DFT results

## In$_{2}$BN$_{3}$ (P3m1)
DFT-PBEsol results
remark: doubtful: the gap is so narrow that the bands may be inverted
electron band mass: 0.06 mₑ

## Pb$_{3}$ZnS$_{3}$Se (Pm)
DFT-PBEsol results
electron band mass: 0.78 mₑ

## Sn3Pb3SeS2Te3 (Cm)
rev-vdW-DF2 results
remark: doubtful: the gap is so narrow that the bands may be inverted
electron band mass: 0.13 mₑ

## ZrGeSi2O8 (C2/m), at 4 GPa
DFT-r2SCAN results
electron band mass: 1.12 mₑ

## Ca$_{3}$PbF$_{8}$ (P4/mmm), strained +3.6% in shear between [110] and [001]
DFT-r2SCAN results
electron band mass: 1.29 mₑ

## Sr$_{2}$ScTaO$_{6}$ (P4/mmm), strained +1.8% in shear between [110] and [001]
DFT-PBEsol results
remark: doubtful
electron band mass: 0.43 mₑ

## GeHfO$_{4}$ (Cmmm)
DFT-PBE results
electron band mass: 0.32 mₑ

## ZrTiO$_{4}$ (C2)
DFT-PBEsol results
electron band mass: 1.16 mₑ

## YAl$_{2}$InN$_{4}$ (Cmmm)
DFT-PBEsol results
electron band mass: 0.15 mₑ

## W$_{3}$MoSe$_{8}$ (Pmm2), biaxially strained by +4.5% in the (010) plane, cell otherwise fixed
PBE+D3(BJ) results
electron band mass: 0.56 mₑ

## Ba$_{2}$SnTiO$_{6}$ (P4/mmm)
DFT-PBE results
electron band mass: 0.66 mₑ

## Cs2NaAlCl6 (#225)
optB88-vdW results
electron band mass: 0.42 mₑ